First-principles data

## BaSr2Zn intermetallic (space group P4/mmm), (110) surface plane, 5.6 Å thick film
r2SCAN+SOC results
calculated band gap: 0.00 eV

## β-MoSi2 (space group P6222), substitutional sulfur on the silicon site (S_Si), 1/18 substitution
HSE results
calculated gap between filled and empty levels: 0.000 eV

## LaIrZn intermetallic (space group P-6m2)
r²SCAN results
formation energy: -0.61 eV per atom

## Zr2FePtSb2 (zirconium iron platinum antimonide) (space group I-42d), neutral native iron interstitial (Fe_i), 24-atom supercell
GGA-PBEsol results
net spin moment of the cell: 2 μB
largest spin moment on one atom: 1.854 μB

## Ti2CuH2 (space group I4/mmm), (100) surface, 9.3 Å film
DFT-LDA results
remark: doubtful: it includes the strain energy of another functional's geometry
surface energy: 2.16 J/m²

## SrLaAg10 intermetallic (space group Pmmm)
HISS results
density of states within about 0.4 eV of the Fermi level: 0.405 states/eV per atom

## CaCoPdGe2 (calcium cobalt palladium germanide) (space group I-4m2), (100) surface plane, 6.1 Å thick film
r²SCAN results
density of states within about 0.2 eV of the Fermi level: 0.457 states/eV per atom
spin polarisation near the Fermi level: 0.65 %

## Pb5STe4 (space group R-3m)
PET-OMat-S (machine-learned potential) results
bulk modulus: 39 GPa

## NpAsS (space group P4/nmm), (100) surface, 5.7 Å film
GGA-PBEsol results
work function: 3.99 eV

## ZnCdSn2O6 (zinc cadmium tin oxide) (space group R3)
LAK results
remark: doubtful: it includes the strain energy of another functional's geometry
formation energy: -1.79 eV per atom

## L11 PtCu (space group R-3m), Sn substituting for Pt, 12.5% Sn
r²SCAN results
lattice constant a: 2.735 Å
lattice constant c: 12.89 Å
mean distance from the doped site to its 12 nearest neighbours: 2.720 Å
change in volume per atom: 2.244 %

## Hf2Ni2Zn3 intermetallic (space group C2/m)
vdW-DF-C09 results
density of states within about 0.2 eV of the Fermi level: 0.563 states/eV per atom

## ZrTaC2 (zirconium tantalum carbide) (space group P4/nmm), (100) surface plane, 9.6 Å thick film
r²SCAN results
mean distance to the nearest neighbour: 2.183 Å
distance between the film's outermost nuclei: 8.162 Å
shortest distance between two atoms: 2.069 Å

## ZnSiO3 (space group R3m), substitutional nitrogen on the oxygen site (N_O) (site 1 of 3), N doping level: 4.76%
PBEsol+SOC results
net spin moment of the cell: 1 μB
largest spin moment on one atom: 0.491 μB
largest orbital moment on one atom, in size: 0.000 μB

## La2Pd5Pt3Al6 intermetallic (space group Pm)
GGA-PBEsol results
formation energy: -0.92 eV per atom

## D022 VPd3, substitutional molybdenum on the vanadium site (Mo_V), 1/8 substitution
GGA-PBEsol results
remark: doubtful
density of states within about 0.4 eV of the Fermi level: 0.847 states/eV per atom
spin polarisation near the Fermi level: 13.24 %
net spin moment of the cell: 1.721 μB
largest spin moment on one atom: 1.092 μB

## Zr3GaN (space group Cmcm), (110) surface, 9.7 Å film
GGA-PBEsol results
surface energy: 2.27 J/m²

## Ga5PAs3Sb (space group Imm2), (010) surface plane, 4.0 Å thick film
HSE03 results
electron affinity: 3.56 eV

## SrRu2GeP (space group I4mm), neutral oxygen interstitial (O_i), 25-atom cell, μi = μi(pure element)
optB88-vdW results
remark: doubtful: it includes the strain energy of another functional's geometry
formation energy: -2.91 eV

## Ag3Cu2Al5 intermetallic (space group Cm), substitutional gallium on the aluminum site (Ga_Al) (next to 1 Ag, 6 Al and 5 Cu), 1/15 substitution
MACE-MPA-0 (machine-learned potential) results
substitution energy: 0.13 eV

## InAu3Sn intermetallic (space group Pmmn), (100) surface plane, 7.4 Å thick film
MS1 results
remark: doubtful: it includes the strain energy of another functional's geometry
surface energy: 0.64 J/m²

## ZrCo2Zn intermetallic (space group P4/mmm), neutral vacancy on the cobalt sublattice (V_Co), 32-atom cell, μi = μi(pure element)
DFT-LDA results
remark: doubtful: it includes the strain energy of another functional's geometry
formation energy: 1.59 eV

## MoO3-II, substitutional zinc on the molybdenum site (Zn_Mo), Zn doping level: 25%
DFT-LDA results
net spin moment of the cell: 4 μB
largest spin moment on one atom: 1.592 μB

## ZnSiAsP (space group I212121)
r²SCAN results
shear modulus (Hill average): 54.37 GPa
Young's modulus (Hill average): 134.7 GPa
energy of mixing from ZnSiP2 and ZnSiAs2 in the I-42d structure: 8.074 meV/atom
Poisson's ratio (Hill average): 0.238
longitudinal speed of sound in a polycrystal: 6.203 km/s
transverse speed of sound in a polycrystal: 3.636 km/s

## BaLa2Pt intermetallic (space group R-3m), (11-20) surface plane, 8.4 Å thick film
GGA-PBEsol results
surface energy: 0.77 J/m²

## TaCo4Cu intermetallic (space group F-43m), neutral copper-on-cobalt antisite defect (Cu_Co), 24-atom cell, μi = μi(pure element)
r²SCAN results
formation energy: 0.34 eV

## Nb4Ru4C3N (space group I4mm)
PET-OMat-S (machine-learned potential) results
formation energy: -0.32 eV per atom

## KSnFBr2 (space group P21/m), sheet, number of layers: 2
HSE12s results
calculated band gap: 3.76 eV

## CsTaAsPO8 (space group Cm)
SevenNet-l3i5 (machine-learned potential) results
remark: doubtful: the cell and its end members may not have kept one structure
energy of mixing from CsTaP2O8 and CsTaAs2O8 in the C2/m structure: 5.375 meV/atom

## Mg3Ge2 (magnesium germanide) (space group P4/mbm)
r²SCAN results
formation energy: -0.16 eV per atom

## NiPSe3 (space group C2/m), sheet, 1-layer-thick film
r²SCAN results
remark: not the ground state
largest spin moment on one atom: 1.367 μB

## Mg2Cd3Se2Te3 (space group Imm2), neutral vacancy on the tellurium sublattice (V_Te) (next to 4 Mg), 30-atom cell, μi = μi(pure element)
HSE results
remark: doubtful: it includes the strain energy of another functional's geometry
formation energy: 3.86 eV